Calculated properties

RuPb₂ (P4/mmm) by r2SCAN -> mean atomic volume 24.2 Å^3/atom
(100) Cs₄TeHI surface (I4mm), 14.1 Å thin film by r2SCAN -> valence band maximum below the vacuum level 2.75 eV
TiMo₃S₂Se₆ (P3m1), bismuth incorporated on the molybdenum sublattice (site 2 of 3), sublattice concentration 1/12 by BEEF-vdW -> N(E) within ~0.4 eV of EF 0.310 states/eV per atom
Ta4CrMo5C4N6 (P3m1), close pair by r2SCAN -> lattice constant a 5.819 angstrom, cell parameter along the c axis 14.18 angstrom, shortest Cr···Cr pair distance d_min 2.637 angstrom